DFT results

crystal & system & functional & remark & effective correlation energy U [eV] \\
\hline
peroxide-type STH defect (q = +2) in a-InGaZnO$_{4}$ (270 K/ps quench) & in a few-Å radius around a VBM O site, initial first shell: 3 Zn at 1.94, 1.99, 2.00 Å and 1 In at 2.22 Å & HSE06 & a learned potential made the glass; not checked against measurements, and a related check on crystals missed; a single hole may be bound too weakly; one site in one model; includes a lasting rearrangement of the glass & -0.86 \\